| Compound | Symmetry | Functional | V/N [Å³ per atom] |
|---|---|---|---|
| manganese cobalt germanide Mn2CoGe | No. 216 | PET-OMat-S (machine-learned potential) | 11.8 |